Computed values

We ran PBEsol+SOC on CsCl-type neptunium monotelluride and found that its mean density of states in a window of roughly ±0.2 eV centred on EF is 2.534 states/eV per atom, its largest on-site spin moment is 3.925 μ_B and its maximum absolute local orbital moment is 3.319 μ_B.
We ran DFT-HSE06 on a (100)-oriented film of Co1 Sc1 Zr2 (~9 Å thick, indexed on the ordered crystal's axes) (remark: doubtful: a missing or small moment may come from starting with too little spin, or none) and found that its mean density of states in a window of roughly ±0.2 eV centred on EF is 0.836 states/eV per atom.
We ran DFT-PBEsol on the (1 0 0) surface plane of As1 Ca1 Ni2 Si1 (No. 107) (thickness t = 4.0 Å) and found that its mean density of states in a window of roughly ±0.2 eV centred on EF is 0.715 states/eV per atom.
We ran HISS on the (0001) surface of UPt3 (P63/mmc) (7.4 Å film) and found that its mean density of states in a window of roughly ±0.2 eV centred on EF is 0.105 states/eV per atom, its spin polarisation of the electronic states near the Fermi level is -1.36 % and its largest on-site spin moment is 1.933 μ_B.